Relaxed structures from a DFT study of an O vacancy near the interface of HfO2/SiO2 on Si(001) (model 2)

They can include metastable forms and reference structures, such as a clean host or a free molecule. Learned potentials proposed many of the starting structures, and made any amorphous part.

A periodic cell (H8Hf66O259Si244, charge +2), relaxed in HSE06:
577
Lattice="10.8885 10.8885 0 -10.8885 10.8885 0 -0.2638 -0.329 39.0348" pbc="T T T"
O -2.937 8.009 0.194
O 7.953 8.012 0.228
O -8.141 8.143 0.249
O 2.753 8.101 0.272
O 2.663 13.5 0.342
O -8.222 13.491 0.377
Si 1.662 6.936 0.636
Si -1.868 9.195 0.57
Si 9.014 9.208 0.592
Si 1.639 17.87 0.555
Si -4.058 6.915 0.677
Si 6.836 6.924 0.733
Si 1.571 12.354 0.734
Si -3.535 12.532 0.657
Si 7.348 12.548 0.67
Si -1.926 14.349 0.745
Si -1.915 3.464 0.763
Si 3.853 9.221 0.761
Si -7.039 9.251 0.762
Si -9.315 12.371 0.841
Si -7.12 14.62 0.791
Si 3.734 14.643 0.789
Si -0.115 8.051 1.757
Si -0.113 18.952 1.753
Si -2.871 5.273 1.92
Si -5.42 13.427 1.873
Si 5.452 13.449 1.858
Si -2.862 16.152 1.932
Si -0.122 2.587 2.029
Si 2.662 10.76 2.037
Si -0.121 13.447 1.97
Si 2.59 16.25 2.026
Si 2.644 5.338 2.069
Si -5.527 8.064 2.086
Si 5.364 8.074 2.123
Si -8.212 10.759 2.09
Si -2.798 10.776 2.052
Si 8.086 10.794 2.066
Si -1.427 6.659 3.207
Si -1.42 17.548 3.207
Si 1.215 9.371 3.268
Si -6.782 12.117 3.339
Si 4.086 12.12 3.306
Si -4.194 14.826 3.335
Si 6.685 14.835 3.325
Si 1.204 14.87 3.329
Si 1.213 20.254 3.284
Si 1.227 3.99 3.369
Si 4.026 6.652 3.423
Si -4.191 9.452 3.407
Si 6.7 9.469 3.426
Si -1.37 12.054 3.393
Si 9.512 12.062 3.418
Si 4.003 17.542 3.385
Si -2.778 8.018 4.634
Si 2.658 13.492 4.623
Si -2.773 18.909 4.636
Si -0.127 5.345 4.693
Si 2.596 8.033 4.666
Si -0.052 10.695 4.735
Si -8.22 13.485 4.651
Si -2.794 13.456 4.666
Si 8.081 13.467 4.67
Si -5.524 16.156 4.742
Si -0.129 16.22 4.683
Si 5.345 16.163 4.72
Si 2.596 18.914 4.667
Si -0.054 21.584 4.747
Si -5.536 10.768 4.778
Si 5.337 10.787 4.77
Si -1.463 3.945 6.036
Si -4.151 6.656 6.011
Si 1.261 6.673 6.043
Si 3.956 9.381 6.049
Si -9.562 12.096 6.024
Si 1.325 12.101 6.011
Si -1.462 14.829 6.036
Si -4.139 17.546 6.021
Si 1.261 17.548 6.037
Si -6.931 9.373 6.052
Si -1.443 9.351 6.059
Si -4.143 12.124 6.072
Si 6.732 12.133 6.07
Si -6.899 14.817 6.08
Si 3.981 14.817 6.064
Si -1.444 20.238 6.067
Si -0.068 2.566 7.36
Si -2.82 5.298 7.397
Si 2.618 5.307 7.404
Si -5.541 7.997 7.373
Si -0.085 8.003 7.423
Si 5.348 8.002 7.37
Si -8.258 10.736 7.424
Si -2.807 10.729 7.406
Si 2.628 10.743 7.418
Si 8.073 10.733 7.401
Si -5.511 13.467 7.427
Si -0.064 13.453 7.358
Si 5.368 13.476 7.424
Si -2.813 16.184 7.403
Si 2.617 16.19 7.402
Si -0.083 18.883 7.421
Si 1.267 3.926 8.743
Si -4.177 9.346 8.738
Si 6.709 9.35 8.738
Si -1.429 12.1 8.733
Si 4.014 12.088 8.748
Si 9.454 12.1 8.731
Si 1.269 14.812 8.745
Si -1.454 6.636 8.758
Si 3.991 6.657 8.763
Si 1.267 9.371 8.774
Si -6.872 12.084 8.75
Si -4.157 14.837 8.787
Si 6.728 14.84 8.783
Si -1.45 17.523 8.763
Si 3.989 17.54 8.764
Si 1.268 20.251 8.774
Si -0.112 5.262 10.108
Si -2.818 7.988 10.11
Si 2.635 8.019 10.144
Si -5.53 10.703 10.091
Si -0.134 10.7 10.106
Si 5.357 10.707 10.091
Si -8.234 13.457 10.077
Si -2.751 13.48 10.119
Si 2.656 13.457 10.08
Si 8.133 13.482 10.116
Si -0.109 16.149 10.11
Si -5.543 16.184 10.131
Si 5.346 16.183 10.134
Si -2.82 18.878 10.109
Si 2.635 18.902 10.146
Si -0.137 21.585 10.101
Si 1.227 6.628 11.447
Si -9.628 12.076 11.356
Si -4.127 12.063 11.377
Si 1.263 12.079 11.362
Si 6.759 12.067 11.379
Si -4.162 6.639 11.488
Si -1.493 9.341 11.5
Si -6.871 9.377 11.503
Si 4.016 9.381 11.504
Si -6.88 14.791 11.475
Si 4.011 14.789 11.478
Si -4.166 17.53 11.488
Si 1.228 17.514 11.452
Si -1.495 20.231 11.5
Si -1.419 3.942 11.555
Si -1.416 14.831 11.557
Si -5.451 13.383 12.747
Si 0.015 2.508 12.804
Si 2.594 5.27 12.779
Si -0.15 7.943 12.847
Si -2.861 10.739 12.83
Si 8.026 10.743 12.831
Si -8.314 10.77 12.754
Si 2.577 10.773 12.76
Si 0.019 13.402 12.808
Si 5.44 13.384 12.756
Si 2.596 16.155 12.782
Si -0.154 18.831 12.848
Si -2.85 5.289 12.915
Si -5.469 8.029 12.859
Si 5.413 8.03 12.861
Si -2.851 16.181 12.912
Si 3.998 6.616 14.083
Si 1.254 9.355 14.087
Si -6.921 12.13 14.072
Si -1.4 12.059 14.102
Si 3.968 12.134 14.08
Si 9.487 12.059 14.109
Si 4.007 17.502 14.075
Si 1.252 20.241 14.084
Si 1.373 3.834 14.217
Si -4.167 14.695 14.222
Si 1.376 14.726 14.227
Si 6.727 14.693 14.235
Si -1.546 6.678 14.334
Si -4.223 9.466 14.306
Si 6.661 9.471 14.303
Si -1.551 17.569 14.337
Si -8.08 8.156 15.341
Si -5.935 15.774 15.302
Si 4.957 15.777 15.308
Si -0.362 4.91 15.353
Si 2.804 8.162 15.355
Si -0.246 10.529 15.43
Si -7.498 13.988 15.409
Si 3.394 13.991 15.421
Si -0.368 15.799 15.355
Si -0.248 21.412 15.432
Si -2.514 2.643 15.541
Si -6.014 10.521 15.511
Si 4.875 10.526 15.519
Si -2.521 13.531 15.521
Si -2.6 8.442 15.675
Si 8.278 8.447 15.676
O -1.47 3.843 15.903
O -7.022 9.283 15.883
O 3.868 9.287 15.891
O -1.479 14.73 15.892
O -1.363 9.458 16.008
O -1.369 20.346 16.011
O 2.097 7.459 16.648
H -10.49 11.158 16.616
H 0.398 11.165 16.613
O 2.103 18.323 16.622
H 5.258 5.236 16.719
O 0.42 5.344 16.693
H 5.26 16.136 16.723
O 0.396 16.225 16.71
O -2.853 12.755 16.924
O 8.052 12.759 16.95
O -5.826 11.258 16.968
O 5.07 11.261 16.975
O -7.092 13.576 16.983
O 3.804 13.578 16.994
O -3.301 8.274 17.175
O 7.565 8.289 17.173
Si 1.178 6.466 17.497
Si 1.182 17.347 17.487
Si -6.243 12.536 17.877
Si 4.651 12.536 17.89
O 0.017 7.349 18.194
O 0.038 18.258 18.179
Si -3.291 12.297 18.409
Si 7.605 12.302 18.434
O 2.095 5.595 18.523
O -3.298 10.659 18.499
O 7.584 10.661 18.523
O 2.104 16.477 18.509
Si -3.308 9.05 18.596
Si 7.564 9.051 18.601
O -4.812 12.898 18.596
O 6.082 12.9 18.611
O -6.953 7.318 19.051
O 3.915 7.325 19.083
O -7.307 12.311 19.115
O 3.585 12.31 19.126
O -6.821 9.857 19.361
O 4.116 9.873 19.385
O -4.58 8.518 19.489
O -2.034 8.509 19.473
O 6.311 8.493 19.511
O -2.251 12.856 19.531
O -2.045 19.385 19.462
O -2.244 1.966 19.562
Si -0.552 7.841 19.598
Si -0.55 18.744 19.575
Si 3.055 6.096 19.694
Si 3.067 16.991 19.675
Si -6.152 8.473 19.833
Si 4.734 8.471 19.861
O 4.126 5.043 20.249
Si -7.264 11.147 20.194
Si 3.618 11.148 20.21
O 4.137 15.946 20.249
O 0.551 8.708 20.33
O 0.534 19.629 20.315
O -0.91 6.519 20.542
O -0.914 17.418 20.508
O -0.405 3.704 20.609
O -0.406 14.573 20.578
O -4.144 5.725 20.744
O -4.164 16.591 20.728
Si -1.24 2.305 20.812
Si -1.247 13.176 20.78
O 2.02 6.488 20.916
O 2.216 10.697 20.945
O 2.023 17.407 20.879
O -0.155 1.064 21.01
O -8.653 10.724 20.971
O -0.181 11.92 20.976
Si -5.512 15.893 21.266
Si 5.389 15.919 21.265
O -6.656 8.302 21.39
O 4.214 8.3 21.414
O -6.264 11.479 21.404
O 4.569 11.502 21.455
Hf -2.642 6.641 21.62
Hf -2.677 17.557 21.561
Hf 1.97 8.425 21.706
O -5.343 14.353 21.686
O 5.572 14.378 21.676
Hf 1.975 19.338 21.666
Hf 0.239 5.168 21.821
O -3.861 10.428 21.816
O 6.969 10.435 21.832
Hf 0.204 16.06 21.769
Si 0.997 11.338 21.904
Si -9.869 11.369 21.939
O -2.094 2.345 22.204
O -2.102 13.223 22.171
O -1.799 8.585 22.315
O -1.853 19.526 22.287
Si -5.229 11.025 22.51
Si 5.613 11.032 22.549
O 6.764 7.849 22.585
O -4.097 7.86 22.584
O -1.739 5.369 22.741
Si -3.23 9.247 22.728
Si 7.592 9.255 22.748
O -10.192 9.941 22.703
O 0.691 9.93 22.708
O -1.772 16.282 22.674
O 5.046 5.647 22.789
O -5.845 5.674 22.785
O 1.605 12.41 22.905
O 0.558 18.144 22.927
O 0.572 7.243 22.987
O -9.26 12.412 22.97
O -0.022 3.701 23.141
O -0.056 14.622 23.119
O 2.038 15.806 23.09
O 2.047 4.924 23.156
O -7.997 8.094 23.481
O 2.892 8.085 23.527
O -4.9 12.292 23.489
O 5.97 12.297 23.52
Hf -5.983 7.68 23.582
Hf 4.891 7.654 23.615
O -5.6 9.868 23.61
O 5.256 9.871 23.645
Hf -5.538 14.399 23.617
Hf 5.376 14.392 23.603
Hf -1.795 3.262 23.919
Hf -1.822 14.133 23.889
Hf -0.521 19.619 23.924
Hf -0.468 8.728 24.017
Hf 1.578 13.996 24.107
Hf 1.593 3.12 24.184
O -2.948 9.823 24.218
O 7.869 9.815 24.247
O -3.711 3.915 24.276
O 3.659 13.667 24.327
O -3.735 14.785 24.283
O -7.222 13.669 24.4
Hf 1.97 17.337 24.393
Hf 1.979 6.457 24.483
O -1.932 18.469 24.895
O -1.888 7.587 24.971
O 3.833 6.475 25.196
O -4.732 7.437 25.238
Hf -4.224 11.251 25.225
O -0.155 13.218 25.197
O 3.786 17.452 25.216
O -0.156 2.334 25.254
O 6.133 7.469 25.261
Hf 6.602 11.25 25.287
O -2.641 12.669 25.253
O 8.236 12.686 25.285
O 0.702 5.114 25.425
O 0.015 10.143 25.431
O 0.654 16.058 25.351
O -0.117 21.027 25.376
O 0.661 18.619 25.538
O 0.681 7.729 25.628
O 5.209 15.238 25.842
O -1.791 4.402 25.939
O -5.666 15.208 25.934
O -1.801 15.283 25.88
O 2.006 14.154 26.134
Hf -0.929 17.127 26.074
O 2.02 3.179 26.229
Hf -0.875 6.233 26.162
O -5.075 12.775 26.21
O 5.805 12.826 26.229
Hf -1.134 0.786 26.314
Hf -3.307 8.499 26.33
Hf 7.57 8.537 26.311
Hf -1.093 11.648 26.294
Hf -3.729 3.567 26.391
O -5.208 9.961 26.368
Hf 3.898 13.627 26.42
Hf -3.719 14.424 26.405
O 5.626 10.007 26.459
Hf -6.961 13.612 26.509
O -2.696 10.442 26.581
O 8.142 10.486 26.612
Hf -5.677 6.267 26.722
Hf 5.212 6.27 26.769
Hf 0.195 14.526 27.01
Hf 0.96 20.112 26.993
Hf 0.241 3.589 27.115
Hf 1.159 9.34 27.141
O 3.058 8.788 27.237
O 3.315 11.869 27.288
O -7.481 11.853 27.418
O -1.744 18.567 27.37
O -4.044 5.203 27.521
O -1.886 7.498 27.468
O -8.025 9.115 27.528
O -3.978 16.089 27.51
O -1.173 13.144 27.68
O -1.09 2.184 27.759
O 6.417 7.733 27.79
O -4.58 7.776 27.782
O -0.234 16.377 27.84
O -0.175 5.437 27.914
O -10.789 10.767 27.896
O 0.072 10.893 27.881
Hf -6.273 10.192 28.055
Hf 4.447 10.14 28.152
O 3.833 17.113 28.217
O 3.866 6.206 28.265
O -3.685 13.65 28.327
O 7.291 13.683 28.313
O 3.845 14.41 28.324
O -7.033 14.391 28.413
O 0.742 7.946 28.494
O 1.088 13.583 28.542
O 0.782 18.83 28.506
O 1.145 2.568 28.659
O -4.384 10.14 29.041
O 6.448 10.129 29.087
Hf 2.888 12.782 29.183
Hf 2.752 18.552 29.212
Hf -0.971 7.073 29.317
Hf 2.719 7.707 29.286
O 2.343 10.009 29.253
Hf -0.998 18.011 29.253
O 4.622 11.763 29.428
Hf -7.939 12.774 29.36
Hf -0.281 1.184 29.526
Hf -3.716 4.49 29.513
O -6.274 11.634 29.544
Hf 6.631 12.149 29.549
Hf -0.364 12.211 29.455
Hf -3.731 15.351 29.508
O 4.48 8.586 29.593
O -6.471 8.702 29.555
O -2.271 11.65 29.706
O 8.654 11.604 29.683
Hf -4.273 12.16 29.654
O -2.03 16.341 29.722
O -2.002 5.392 29.771
Hf 6.429 8.129 29.804
Hf -4.474 8.158 29.814
O 5.93 6.009 29.977
O -4.961 6.052 29.963
Hf 4.144 15.651 30.021
O -2.358 19.305 30.021
Hf 4.148 4.799 30.058
O -2.36 8.38 30.07
O 5.645 14.116 30.247
O -5.256 14.062 30.311
O 2.698 6.014 30.529
O 1.522 12.126 30.512
O 2.701 16.945 30.527
O -9.26 11.743 30.577
O -0.375 10.45 30.811
O 2.896 14.179 30.808
O 2.869 3.228 30.919
O 1.896 19.242 30.947
O -0.424 21.27 30.937
O -0.159 6.356 31.016
O -0.374 13.708 31.036
O -0.19 17.415 31.007
O -0.326 2.69 31.091
O 1.818 8.197 31.118
Hf 1.65 10.175 31.22
O -3.029 3.736 31.343
Hf -2.351 10.296 31.294
Hf 8.442 10.309 31.283
O -3.005 14.598 31.271
O 6.979 11.976 31.494
Hf -1.173 15.58 31.472
Hf -1.17 4.618 31.572
O -3.865 11.98 31.581
O 6.773 9.12 31.67
O -4.123 9.177 31.65
Hf -9.548 10.002 31.916
Hf 1.384 13.627 32.029
Hf 1.384 2.665 32.132
O 3.385 10.358 32.106
O 4.919 15.671 32.122
O -5.903 15.654 32.163
Hf 1.56 17.489 32.152
Hf 1.531 6.501 32.277
O -7.649 10.347 32.296
Hf 6.125 13.769 32.309
Hf -4.707 13.78 32.371
O 0.812 15.543 32.402
O 0.801 4.505 32.51
O -5.573 7.469 32.63
O 5.29 7.465 32.669
O 4.662 12.527 32.835
O 1.159 11.664 32.923
O -6.196 12.523 32.875
Si 6.162 8.743 33.143
Si -4.712 8.757 33.122
O -2.006 16.175 33.106
Si -6.187 6.042 33.16
Si 4.726 6.018 33.202
O -2.03 10.337 33.246
O 8.793 10.4 33.243
O -9.827 11.661 33.201
O -1.853 5.305 33.261
Si 4.199 11.058 33.294
O 3.12 17.161 33.324
O 3.151 6.167 33.377
Si -6.689 11.071 33.362
O 0.843 19.162 33.356
O 0.58 7.588 33.608
O 5.354 10.005 33.746
O -5.54 9.993 33.75
O -3.489 8.43 34.139
O 7.401 8.444 34.16
O 6.518 14.24 34.162
O -4.227 14.322 34.203
Si 1.689 11.865 34.443
O 1.584 13.565 34.367
O 1.641 2.68 34.536
O -5.328 5.778 34.481
O 5.608 5.814 34.519
Si -2.348 9.526 34.619
Si 8.51 9.578 34.611
O 3.182 11.303 34.572
Si -1.584 16.142 34.644
O -7.637 11.36 34.691
Si -9.135 11.906 34.664
Si -1.648 5.139 34.847
O -0.592 17.392 34.822
Si 0.194 18.791 34.849
O -0.68 14.817 34.94
O -0.699 3.819 35.052
Si 0.039 7.646 35.114
Si -4.523 4.567 35.197
O -0.974 8.907 35.225
Si -4.381 15.561 35.222
O -0.945 19.889 35.157
O -0.873 6.372 35.502
Si 0.795 14.523 35.514
Si 0.781 3.614 35.643
O -3.036 5 35.644
O 0.774 11.343 35.642
O -2.894 16.136 35.583
O 1.605 4.951 35.823
O -3.006 10.374 35.842
O 1.631 15.851 35.753
O 7.874 10.386 35.862
O -10.011 11.312 35.851
O 1.412 18.51 35.898
O 1.329 7.563 36.124
O 5.471 15.184 36.504
O -5.222 15.257 36.56
Si 1.946 17.158 36.678
Si 1.95 6.21 36.798
O 0.675 13.614 36.833
O 3.571 6.176 36.941
O 3.554 17.131 36.899
O 0.681 2.718 36.977
Si 0.211 12.063 36.997
O -1.387 1.085 37.084
Si 0.207 1.172 37.138
O -1.385 11.978 37.056
Si -2.549 10.874 37.313
Si 8.329 10.879 37.337
Si 4.672 16.123 37.55
Si 4.73 5.213 37.58
O -3.768 11.583 38.13
O 7.112 11.591 38.147
O 1.106 16.977 38.06
O 1.162 5.931 38.193
O -1.893 9.668 38.19
O 8.979 9.66 38.197
O 0.839 11.41 38.317
H -1.787 3.51 38.413
O 3.989 4.079 38.435
O -5.139 6.096 38.384
H -1.813 14.405 38.393
O 5.724 6.12 38.462
O -10.122 11.389 38.472
O 3.901 15.06 38.456
H -6.671 9.539 38.601
H 4.23 9.478 38.59
